r²SCAN predicts that GaMoNb14 (P4/mmm) has an average Bader volume of Nb of 17.5 Å3, an average Bader volume of Mo of 19.1 Å3 and an average Bader volume of Ga of 18.7 Å3. r²SCAN predicts that C2H5O5P (P212121) has a r2SCAN-calculated gap in the absence of spin-orbit effects of 5.89 eV. r²SCAN gives Rh3BaGe2 (Imma) an interband part of Im ε(ω) at a photon energy of 3 eV of 8.9 and an interband part of Im ε(ω) at a photon energy of 5 eV of 7.2. r²SCAN+rVV10 predicts that In4SbTe3 (I4/mmm) has a bulk resistivity times mean free path along the axis where the product is largest of 17.9 ×10⁻¹⁶ Ω m². r²SCAN predicts that K2SrZn2H8 (R-3m) has a Sr NQCC (absolute value) of 37.6 MHz, a max. NQR freq. (Sr) of 6.27 MHz, a V_zz at the Zn nucleus of -0.168 ×10²¹ V/m², a zinc electric field gradient (EFG) asymmetry parameter of 0.00, a Zn NQCC (absolute value) of 0.495 MHz and a max. NQR freq. (Zn) of 0.148 MHz. r²SCAN predicts that HfSc3 (Imm2) has an interband part of Im ε(ω) at a photon energy of 0.5 eV of 48, an interband part of Im ε(ω) at a photon energy of 0.75 eV of 27, an interband part of Im ε(ω) at a photon energy of 1 eV of 23, an interband part of Im ε(ω) at a photon energy of 1.25 eV of 20, an interband part of Im ε(ω) at a photon energy of 1.5 eV of 20 and an interband part of Im ε(ω) at a photon energy of 2 eV of 22. r²SCAN gives MoTi2P2 (P4/mbm) an average Bader volume of Ti of 9.6 Å3, an average Bader volume of Mo of 17.3 Å3 and an average Bader volume of P of 17.1 Å3. r²SCAN predicts that Zn9AgIr2 (P4/mmm) has a number of 5d electrons per iridium atom in filled states of 8.6, an E_F-referenced center of mass of the occupied Ir 5d partial DOS of -2.78 eV, a number of 4d electrons per silver atom in filled states of 9.9, an E_F-referenced center of mass of the occupied Ag 4d partial DOS of -5.72 eV, a number of 3d electrons per zinc atom in filled states of 10 and an E_F-referenced center of mass of the occupied Zn 3d partial DOS of -7.87 eV.